Simulation summary

Al4AsPSb2 (Pmm2, no. 25) by PBEsol -> hole effective mass (harmonic mean over directions) 0.222 m_0, G_VRH 33.74 GPa, Young's modulus (Voigt–Reuss–Hill average) 86.24 GPa, ν_VRH 0.278, hardness (Vickers, empirical estimate) 5.095 GPa